Compound	Symmetry	Case	Functional	Remark	Result
ceria (CeO2)	Fm-3m	Ag on Ce's site	DD-RSH-CAM	this charge state isn't settled	d_NN(Ag–O) at q = +5 1.91 Å; off-center displacement of Ag (charge state +5) 0.97 Å; d_NN(Ag–O) at q = +4 1.93 Å; off-center displacement of Ag (charge state +4) 0.87 Å
zircon (ZrSiO₄)	-	Ag_Zr center	DFT (r2SCAN)	this charge state isn't settled	d_NN(Ag–O) at q = -2 2.18 Å; off-center displacement of Ag (charge state -2) 0.00 Å; d_NN(Ag–O) at q = -3 2.27 Å; off-center displacement of Ag (charge state -3) 0.00 Å